r2SCAN+rVV10 on r2SCAN geometries run on ruthenium metal [#194], cleavage through a sheet of Si on Ru sites in the (0001) plane, Γ_Si = 3.95 nm⁻² (1 per 4 primitive 2D cells), cell charge q = 0, cleaved between atomic planes spaced by 2.13 Å (remark: not checked against measurements) finished: rigid ΔW_sep per Si atom (doped minus pure crystal) = -1.22 eV, ideal cleavage strength (rigid separation, estimated at the opening where the r2SCAN stress peaks) = 38.7 GPa, relative change in peak traction compared with the pure crystal, estimated at the r2SCAN peak opening = -7.9 %